Q: What does TASK give for As on In's site near the interface of Al2O3 on In-terminated InAs(001) (6.8 Å into the InAs from interface 1, the upper cation-terminated (001) face of InAs against Al2O3, at a site bonded to 4 As) (remark: one site in one model; the same calculation in HSE06 missed its lab check)?
A: The ε(+2/+1) − E_VBM, InAs is 0.38 eV and the ε(+1/0) − E_VBM, InAs is 0.52 eV.

Q: What does TASK give for an In dangling bond (backed by two As and one O) with Si in place of the In near the interface of HfO2 on In-terminated InAs(001) (0.2 Å beneath interface 1 in InAs, upper cation-terminated (001) InAs–HfO2 interface) (remark: one site in one model; one charge is only metastable; a nearby site is lower; a lower state of another sort isn't counted; its depth differs with its charge; the same calculation in HSE06 missed its lab check)?
A: The ε(+2/+1) − E_VBM, InAs is -0.71 eV.